Calculated properties

## In4NP2As [Cm], (010) surface, 6.0 Å film
PET-MAD-S 1.6 (machine-learned potential) results
surface energy: 0.70 J/m2

## Ga₃TeSeS, Al_{Ga} center (next to 1 Ga, 1 S and 2 Te) in a sheet, dopant: Al, 16.7%
DFT-LDA results
calculated widest gap near the Fermi level: 1.372 eV
calculated gap between filled and empty levels: 1.372 eV